{"compound": "Mo8WNb3", "space_group": "Immm, No. 71", "system": "(001) facet, film thickness 14.2 Å", "method": "HSEsol", "calculated VBM–CBM gap [eV]": 0.00}
{"compound": "Al5CoFe4", "space_group": "P4/mmm, No. 123", "system": "O_i^0 defect, 40 atoms per supercell, pure elements as reference", "method": "SOGGA", "remark": "doubtful: it includes the strain energy of another functional's geometry", "formation energy [eV]": -0.72}
{"compound": "Hg3Cd5Se2Te6", "space_group": "Pmm2, No. 25", "system": "Sb_Te defect (site 2 of 4), 1 out of 12", "method": "r2SCAN+D4", "remark": "doubtful", "total magnetic moment per cell [μ_B]": 0.333, "largest local magnetic moment (spin contribution) [μ_B]": 0.069}
{"compound": "americium", "space_group": "I4/mmm, No. 139", "method": "PBEsol", "density of states N(E) averaged over approximately EF ± 0.4 eV [states/eV per atom]": 2.104, "largest local magnetic moment (spin contribution) [μ_B]": 6.063}